crystal & space group & functional & cell volume per atom [Å^3/atom] \\
\hline
Ba11Sr4 & P42/mnm & r²SCAN & 65.3 \\
tetragonal NaSr2CeF8 & I-4m2 & r²SCAN+U & 15.6 \\